With vdW-DF2, we obtain for ordered VPtSe3.5Te0.5 (space group P3m1, No. 156) (spin-paired calculation) (remark: doubtful: it includes the strain energy of another functional's geometry) a ΔE with respect to the FM-initialized state of 307.7 meV per V atom. With DFT (r2SCAN), we obtain for TaWV2Se8 (space group Imm2, No. 44) (spin-paired calculation) (remark: doubtful: it includes the strain energy of another functional's geometry) a ΔE with respect to the FM-initialized state of 211.3 meV per V atom. With hybrid DFT (HSE06), we obtain for Zr2VAl3 (space group R-3m, No. 166) (AFM, alternating (0001) planes) (remark: doubtful: it includes the strain energy of another functional's geometry) a ΔE with respect to the FM-initialized state of -516.0 meV per V atom. Calculations on H2VO3 (space group C2/c, No. 15) (AFM, alternating (001) planes) with DFT (LDA) (remark: doubtful: it includes the strain energy of another functional's geometry) yield a ΔE with respect to the FM-initialized state of -26.19 meV per V atom.